{"formula": "NH2 adsorbed on Mo(321) precovered with 3.0 (CH3)3CN per nm²", "case": "1.67 nm² cell", "xc": "rev-vdW-DF2", "remark": "this method missed its lab check on clean surfaces; the layer has a lower arrangement that the search missed; the search may have missed a lower arrangement of the layer; the clean surface's cell may differ in width", "change in adsorption energy relative to the clean surface (positive = weaker binding) [eV]": 0.20}